Calculated properties

Task: estimate the r²SCAN result for LaNiF7 (P-1).
Answer: formation energy -2.9 eV atom⁻¹

Task: estimate the r2SCAN+U result for Na3Fe2O5 (P1).
Answer: mass density 4.03 g/cm^3

Q: What does HSE give for Na2WO4 (I-42d)?
A: The total magnetic moment per atom is 0.0 μB per atom.

Q: What does HSE give for Mg4Fe2TiO8 (I4/mmm)?
A: The formation energy is -2.5 eV atom⁻¹.

In experiments on HfSe2 (P-3m1), the density is 7.46 g/cm³.
Task: estimate the GGA-PBE result for HfSe2 (P-3m1).
Answer: mass density 6.43 g/cm^3, E_compound − E_competing phases -193 meV atom⁻¹ and energy of cohesion 5.23 eV atom⁻¹

Q: What does GGA-PBE give for Sc4Pt6Al7 (Im-3m)?
A: The mass density is 8.80 g/cm^3, the energy of cohesion is 5.25 eV atom⁻¹ and the density of states at the Fermi level is 0.73 per eV per atom.

Q: What does r²SCAN give for Sm2Co15Ga2 (R-3m)?
A: The volume is 13 Å³/atom.

As measured, Tl2SnS3 (monoclinic, C2/m) has a band gap of 1.44 eV.
Task: estimate the evGW0 from r2SCAN result for Tl2SnS3 (P21/m).
Answer: lowest direct quasiparticle bandgap at the evGW₀ level 1.45 eV

Task: estimate the r²SCAN result for NiAuAs2 (P-3m1) (no spin).
Answer: volume 17 Å³/atom

Task: estimate the r2SCAN+rVV10 result for RbAuS3 (C2/m).
Answer: total magnetic moment per atom 0.0 μB per atom

Task: estimate the GGA-PBE result for IrAl2 (Fm-3m).
Answer: formation energy -0.7 eV atom⁻¹

Task: estimate the GGA-PBE result for Cs2LiVO4 (Cmc21).
Answer: mass density 4.06 g/cm^3 and energy of cohesion 4.88 eV atom⁻¹

Task: estimate the r2SCAN+rVV10 result for RbRaZn2Sb4 (P4mm).
Answer: formation energy -0.5 eV atom⁻¹

Q: What does HSEsol give for KCuSe (P63/mmc)?
A: The computed band gap is 1.3 eV.

Task: estimate the r2SCAN+rVV10 result for CuZr2NbS6 (P312).
Answer: total magnetic moment per atom 0.0 μB per atom

Q: What does GGA-PBE give for Gd3CrS6 (C2/m)?
A: The total magnetic moment per atom is 0.4 μB per atom.

Task: estimate the GGA-PBE result for perovskite CeScO3.
Answer: volume 13 Å³/atom

Task: estimate the RPBE result for monoclinic Cu2SiS3 (Cc) (compare: mixture).
Answer: V0 (RPBE) 18.52 Å³/atom and formation energy computed using the RPBE functional -0.381 eV atom⁻¹

Task: estimate the GGA-PBEsol result for HoAg2Si2 (I4/mmm) (remark: 4f moments left out).
Answer: total magnetic moment per atom 0.0 μB per atom

Task: estimate the r²SCAN result for Cu2O2Cl (P21/m).
Answer: mass density 4.12 g/cm^3, E_compound − E_competing phases 93 meV atom⁻¹ and energy of cohesion 3.58 eV atom⁻¹

Task: estimate the GGA-PBE result for NaLu4O4I5 (Pm).
Answer: mass density 5.63 g/cm^3, E_compound − E_competing phases 45 meV atom⁻¹ and energy of cohesion 5.01 eV atom⁻¹

Q: What does r²SCAN give for EuOs2P2 (I4/mmm)?
A: The mass density is 11.18 g/cm^3, the energy of cohesion is 5.83 eV atom⁻¹ and the density of states at the Fermi level is 0.47 per eV per atom.

Task: estimate the r²SCAN result for CsTlPb (Cm) (ISPIN = 1).
Answer: volume 46 Å³/atom

Task: estimate the GGA-PBE result for B2 IrGa.
Answer: G 58 GPa and tensile modulus 161 GPa

Task: estimate the an optimally tuned hybrid (PBE-based) result for MgI2 (R-3m).
Answer: SR exact-exchange weight from optimal tuning 46.1 % and Wannier spread Ω of the orbital used for tuning 2.37 Å²

Task: estimate the HSE result for Bi4O5Se (P2/c).
Answer: computed band gap 1.5 eV

In experiments on CsClO4 (orthorhombic, Pnma), the density is 3.327 g/cm³ (277 K).
Q: What does r²SCAN give for CsClO4 (P4/nmm)?
A: The mass density is 3.48 g/cm^3, the E_compound − E_competing phases is 41 meV atom⁻¹ and the energy of cohesion is 2.95 eV atom⁻¹.

Q: What does rev-vdW-DF2 give for AuGaCl4 (P-1)?
A: The mass density is 4.05 g/cm^3.

Task: estimate the r²SCAN result for SrCoAsF (P4/nmm).
Answer: volume 17 Å³/atom

Q: What does HSE give for Ba2Sr(PO4)2 (R-3m)?
A: The computed Eg (direct) is 7.28 eV.

Task: estimate the r2SCAN+U+rVV10 result for RbCrCl3 (Cmcm).
Answer: volume 26 Å³/atom

Q: What does r²SCAN give for BaCoMnOS2 (Pmm2)?
A: The formation energy is -1.6 eV atom⁻¹.